Simulation summary

When MgCN2 (R-3m, no. 166) is calculated with r2SCAN, the electron effective mass is 0.94 m_e.
When rock-salt SrS (Fm-3m) (+1% uniaxial strain along [001]) is calculated with PW91 (remark: doubtful), the electron effective mass is 0.41 m_e.
When SrMg2N2 (strontium magnesium nitride) (P-3m1, no. 164) ((0001)-plane biaxial strain: -0.8%) is calculated with PBE (remark: doubtful: the cell isn't fully relaxed), the electron effective mass is 0.17 m_e.
When YAlN2 (yttrium aluminum nitride) (P3m1, no. 156) ((0001)-plane biaxial strain: -3%) is calculated with PBEsol+SOC, the electron effective mass is 0.27 m_e.
We ran PBEsol on NaSbF6 (Fm-3m, no. 225) (uniaxial strain ∥ [111]: +3%) and found that its electron effective mass is 0.88 m_e.
We ran PBE on frankdicksonite (BaF2) (uniaxial strain ∥ [110]: +1.5%) and found that its electron effective mass is 0.48 m_e.
We ran rSCAN on NaCl-type CaSe and found that its electron effective mass is 0.39 m_e.
We ran SCAN on Ca4Te3S (Pm-3m) and found that its electron effective mass is 0.37 m_e.
We ran r²SCAN+D4 on ZnSiN2 (R3m, no. 160) and found that its electron effective mass is 0.26 m_e.
We ran LDA+SOC on half-Heusler LiMgAs (P = 5 GPa) and found that its electron effective mass is 0.29 m_e.
When YScGaN3 (yttrium scandium gallium nitride) (P3m1, no. 156) is calculated with LDA, the electron effective mass is 0.34 m_e.
When cubic BAs (F-43m) is calculated with PBE, the electron effective mass is 0.29 m_e.